Simulation summary

We ran r2SCAN meta-GGA on an O atom (bonded to 2 In and 1 Ga; 3.28 Å from the defect) at an O vacancy holding one H (charge -1; as H on metal; the missing O was bonded to 1 In and 2 Ga; nearest metals Ga at 1.6 Å, In at 2.3 Å, Ga at 2.6 Å, Zn at 3.5 Å and Ga at 3.5 Å) in amorphous InGaZnO4 of low density (5.53 g/cm³) (remark: such values missed their lab check; a learned potential made the glass; metals trap two of the electrons, and in HSE06 such forms are almost never as stable as charge +1; includes a lasting rearrangement of the glass) and found that its quadrupole coupling C_Q of ¹⁷O is 4.92 MHz and its field-gradient asymmetry η is 0.64.